{"formula": "LuAgSi2O6", "sg": "C2/c", "xc": "hybrid DFT (HSE06)", "net spin moment [μ_B/atom]": 0.0}